Computed values

crystal  system  functional  shortest adsorbate–surface N–Mo distance [Å]
atomic N adsorbed on Mo(110), with half a layer of O in threefold hollows (2×1)  coverage of 0.89 × 10¹⁴ cm⁻²  r2SCAN+rVV10  1.95